Calculated properties

## surface-hydroxylated anatase TiO₂(001) (4.7 OH_t/nm²), surface Ti atom (bonded to 4 O, and to O of the adsorbate; 1.5 Å below the adsorbate-free surface's top heavy atom) beside the adsorbed product of the step OH* + tBuOH → OtBu* + H2O, adsorbate coverage of 0.78 per nm²
r²SCAN+rVV10 results
remark: the real surface's full reconstruction is left out; the product may have lower forms
shortest Ti-O bond distance: 1.77 angstrom
max. Ti-O bond distance: 2.04 angstrom
Ti–O bond length to the adsorbate: 1.81 angstrom

## bare C54-TiSi2(001), Ti atom (bonded to 4 O, and to 2 Si of the surface) of intact adsorbed Ti(OiPr)4, coverage 0.64 per nm²
r²SCAN+rVV10 results
remark: the thin slab distorts; the surface is metastable, as it has a lower form
shortest Ti-O bond distance: 1.85 angstrom
max. Ti-O bond distance: 2.11 angstrom
d(Ti–Si_surf): 2.67 angstrom
height above the topmost non-hydrogen atom of the adsorbate-free surface: 2.2 angstrom